Computed values

MgTiN2 (I-42d); r2SCAN; volume: 12.5 Å³/atom
HgRb2Cs2Sb2 (R-3m, #166), on the lattice of Cs2K2HgSb2; HSE06; computed band gap: 1.30 eV
Mo2TiHfO10 (P-1, #2), +0.8% uniaxial strain along [001]; r²SCAN+rVV10 (remark: doubtful); hole mass (harmonic mean over directions): 0.664 m_e
Cr2O (Pbcn), on the lattice of Cr2N; PBEsol+DMFT; largest lasting moment of a d shell in the paramagnet: 0.742 μB; largest instantaneous moment of a d shell: 2.230 μB; mass enhancement of the quasiparticles: 1.828